DFT results

Compound & Symmetry & Theory & Mass density [g/cc] & Average nearest-neighbour interatomic distance [Å] & Unit-cell edge length a [Å] & Cell length c [Å] & Mean Ru-site bond distance (CN = 14) [Å] \\
\hline
Al₃CoNiRu & P4mm, tetragonal & PBE & 6.617 & 2.522 & 2.958 & 8.595 & 2.723 \\